tetragonal AuGaSnS4 (I-4) was studied in DFT-r2SCAN, where its mass per unit volume equals 5.135 g/cc, its average nearest-neighbour interatomic distance equals 2.341 Å, its lattice parameter a equals 5.648 Å, its c equals 10.41 Å and its avg. NN distance at the Au site (4 neighbors) equals 2.505 Å.
Within DFT-r2SCAN, hexagonal AgAlB4 (P6/mmm) is found to have a mass per unit volume of 5.213 g/cc, an average nearest-neighbour interatomic distance of 2.000 Å, a lattice parameter a of 3.024 Å, a c of 7.162 Å and an avg. NN distance at the Ag site (12 neighbors) of 2.696 Å.
Within DFT-r2SCAN, In2Al2PBi3 (P3m1) is found to have a mass per unit volume of 6.115 g/cc, an average nearest-neighbour interatomic distance of 2.660 Å, a lattice parameter a of 4.475 Å, a c of 14.74 Å and an avg. NN distance at the Bi site (4 neighbors) of 2.800 Å.
Within DFT-r2SCAN, cubic CuNiSb (F-43m) is found to have a mass per unit volume of 8.398 g/cc, an average nearest-neighbour interatomic distance of 2.502 Å, a lattice parameter a of 5.779 Å and an avg. NN distance at the Cu site (4 neighbors) of 2.502 Å.
Within DFT-PBEsol, monoclinic ordered YCuTe0.5S1.5 (Cm) is found to have a mass per unit volume of 5.202 g/cc, an average nearest-neighbour interatomic distance of 2.439 Å, a lattice parameter a of 14.41 Å, a b-axis lattice constant of 3.912 Å, a c of 6.778 Å and a β (conventional cell) of 118.0 deg.
Within DFT-HSE06, tetragonal Cd2PbS2Te (I-4m2) is found to have a mass per unit volume of 5.388 g/cc, an average nearest-neighbour interatomic distance of 2.681 Å, a lattice parameter a of 4.475 Å, a c of 19.20 Å and an avg. NN distance at the Pb site (4 neighbors) of 2.849 Å.
Within DFT-r2SCAN, tetragonal Sc2MoSi5 (I4mm) is found to have a mass per unit volume of 4.451 g/cc, an average nearest-neighbour interatomic distance of 2.766 Å, a lattice parameter a of 5.625 Å, a c of 7.694 Å and a Si-site bond distance averaged over the first neighbor shell of 2.795 Å.
Within DFT-r2SCAN, rhombohedral Sc3In3AlN7 (R3m) is found to have a mass per unit volume of 6.249 g/cc, an average nearest-neighbour interatomic distance of 2.235 Å, a lattice parameter a of 3.190 Å, a c of 54.67 Å and an avg. NN distance at the Al site (6 neighbors) of 2.145 Å.
orthorhombic HfTaNi4Si4 (Cmmm) was studied in DFT-r2SCAN, where its mass per unit volume equals 9.043 g/cc, its average nearest-neighbour interatomic distance equals 2.352 Å, its lattice parameter a equals 5.148 Å, its b-axis lattice constant equals 9.794 Å, its c equals 5.146 Å and its average distance from Hf to its 16 nearest neighbors equals 2.936 Å.
Within DFT-r2SCAN, tetragonal CoIrNi4Cu2 (I4/mmm) is found to have a mass per unit volume of 11.25 g/cc, an average nearest-neighbour interatomic distance of 2.499 Å, a lattice parameter a of 3.592 Å, a c of 14.03 Å, an average distance from Co to its 12 nearest neighbors of 2.529 Å and an average distance from Ir to its 12 nearest neighbors of 2.529 Å.
orthorhombic Mo2In3Sb (Fmm2) was studied in DFT-r2SCAN, where its mass per unit volume equals 8.524 g/cc, its average nearest-neighbour interatomic distance equals 2.834 Å, its lattice parameter a equals 5.486 Å, its b-axis lattice constant equals 9.550 Å, its c equals 9.788 Å and its avg. NN distance at the In site (15 neighbors) equals 3.326 Å.
tetragonal ordered K2S0.5Se0.5 (P4/mmm) was studied in DFT-r2SCAN, where its mass per unit volume equals 2.067 g/cc, its average nearest-neighbour interatomic distance equals 3.247 Å, its lattice parameter a equals 5.333 Å, its c equals 7.553 Å and its avg. NN distance at the K site (10 neighbors) equals 3.571 Å.
monoclinic TaPt2S3TeSe2 (Cm) was studied in r2SCAN+D3(BJ), where its mass per unit volume equals 8.174 g/cc, its average nearest-neighbour interatomic distance equals 2.440 Å, its lattice parameter a equals 13.27 Å, its b-axis lattice constant equals 3.566 Å, its c equals 8.535 Å and its β (conventional cell) equals 106.5 deg.
Within DFT-r2SCAN, triclinic ZrSn7O16 (P1) is found to have a mass per unit volume of 7.410 g/cc, an average nearest-neighbour interatomic distance of 2.072 Å, a lattice parameter a of 5.083 Å, a b-axis lattice constant of 5.181 Å, a c of 10.03 Å and an average distance from Zr to its 7 nearest neighbors of 2.160 Å.
scheelite-type AgIO4 was studied in DFT-PBEsol, where its mass per unit volume equals 6.104 g/cc, its average nearest-neighbour interatomic distance equals 1.925 Å, its lattice parameter a equals 5.285 Å, its c equals 11.64 Å and its avg. NN distance at the I site (4 neighbors) equals 1.822 Å. In experiments on AgIO4 (I41/a), the density is 5.57 g/cm³ and a = 5.37, c = 12.1 Å (scheelite type).
rhombohedral AgNaSn2F6 (R3) was studied in DFT-HSE06, where its mass per unit volume equals 4.920 g/cc, its average nearest-neighbour interatomic distance equals 2.147 Å, its lattice parameter a equals 6.596 Å, its c equals 12.96 Å and its avg. NN distance at the F site (4 neighbors) equals 2.464 Å.